Computed values

Task: estimate the PBEsol result for Rh5Hf4Sc(110) surface [P4/mmm] (6.9 Å thick layer).
Answer: density of states within about 0.2 eV of the Fermi level 0.644 states/eV per atom

Task: estimate the r²SCAN result for Sc3Sb2S(11-20) surface [P-3m1] (7.8 Å thick layer).
Answer: density of states within about 0.2 eV of the Fermi level 0.435 states/eV per atom

Task: estimate the HSE06 result for DyNaSe2 [R-3m] (remark: doubtful: the run may have ended in a false, metastable or unconverged electronic or spin state).
Answer: density of states within about 0.2 eV of the Fermi level 0.686 states/eV per atom and spin polarisation near the Fermi level -100 %

Q: What does r²SCAN+rVV10 give for W8V [I4/mmm]?
A: The density of states within about 0.2 eV of the Fermi level is 0.380 states/eV per atom.

Task: estimate the SG4 result for Zr5C4N(010) surface [Immm] (9.3 Å thick layer).
Answer: density of states within about 0.2 eV of the Fermi level 0.236 states/eV per atom

Task: estimate the r²SCAN result for Ir4Ti4Zr5(101) surface [I4/m] (4.0 Å thick layer).
Answer: density of states within about 0.2 eV of the Fermi level 1.119 states/eV per atom

Q: What does PBEsol give for Al3Pd2Co [P4/mmm]?
A: The density of states within about 0.2 eV of the Fermi level is 0.396 states/eV per atom, the spin polarisation near the Fermi level is 15.12 %, the shear modulus (Hill average) is 72.41 GPa, the Young's modulus (Hill average) is 191.0 GPa, the elastic constant C11 is 245.3 GPa and the elastic constant C12 is 129.8 GPa.

Q: What does LDA give for Co2Sb3(10-11) surface [R-3c] (5.2 Å thick layer)?
A: The density of states within about 0.2 eV of the Fermi level is 1.171 states/eV per atom.

Q: What does PBEsol give for Al3ZnTi2(100) surface [Cmmm] (7.7 Å thick layer)?
A: The density of states within about 0.2 eV of the Fermi level is 0.643 states/eV per atom.

Task: estimate the r²SCAN result for Ni3CoFe(100) surface [I4mm] (4.9 Å thick layer).
Answer: density of states within about 0.2 eV of the Fermi level 0.905 states/eV per atom, spin polarisation near the Fermi level -66.28 % and largest spin moment on one atom 3.198 μB

Q: What does r²SCAN give for PtRh2V3(110) surface [P4/mmm] (3.8 Å thick layer)?
A: The density of states within about 0.2 eV of the Fermi level is 1.251 states/eV per atom.

Task: estimate the MS0 result for AuAsTe [C2/m].
Answer: density of states within about 0.2 eV of the Fermi level 0.290 states/eV per atom